PtI$_2$(ads) on Pt(111); rev-vdW-DF2; change in zero-point energy upon adsorption 0.02 eV; q$_{Bader}$(ads) 0.13 e; work function change upon adsorption at one adsorbate per 1.29 nm² -0.53 eV; ω$_{max}$ of the adsorbate (harmonic) 158 cm^-1